{"compound": "MgCoSb", "space_group": "F-43m", "method": "DFT (r2SCAN)", "formation energy per atom [eV atom⁻¹]": -0.11}
{"compound": "In5 N4 P1", "space_group": "R3m", "system": "at 5 GPa", "method": "hybrid DFT (HSE06)", "calculated band gap [eV]": 0.00}
{"compound": "Bi3 O4 Se2 Y1", "space_group": "Amm2", "system": "-0.5% biaxial strain in the (001) plane", "method": "DFT (PBEsol)", "mean atomic volume [A^3/atom]": 17.8}
{"compound": "ordered Ga2.5In1.5N3As", "space_group": "P3m1", "method": "DFT (r2SCAN)", "mean atomic volume [A^3/atom]": 15.5}
{"compound": "Ag1 Al1 Hf1 Pd1", "space_group": "F-43m", "method": "RPA@r2SCAN", "formation energy per atom [eV atom⁻¹]": -0.46}
{"compound": "B1 Cd2", "space_group": "P-3m1", "method": "DFT (PBEsol)", "crystal density [g/cm3]": 8.260, "mean nearest-neighbour distance [angstrom]": 2.491, "lattice parameter along the a axis [angstrom]": 3.139, "average first-shell bond length around the Cd site [angstrom]": 2.936}
{"compound": "Br4 Cl2 Cs1 Rb5", "space_group": "C2/m", "method": "DFT (PBEsol)", "average ε∞": 2.548, "n∞ (orientational average)": 1.596}
{"compound": "Be1 S1", "space_group": "P-3m1", "system": "-2% biaxial strain in the (0001) plane", "method": "r2SCAN+D3(BJ)", "remark": "without LO-TO splitting", "maximum zone-center phonon frequency (no LO-TO splitting) [cm⁻¹]": 642}